{"formula": "gaseous SnMeF", "case": "name: fluoro(methyl)tin", "xc": "ωB97M-V//ωB97X-D3(BJ)", "remark": "not checked against measurements", "vertical ionization energy [eV]": 8.94, "adiabatic ionization energy [eV]": 8.68, "vertical electron affinity [eV]": 0.76, "adiabatic electron affinity [eV]": 0.88, "anion vertical detachment energy [eV]": 0.95}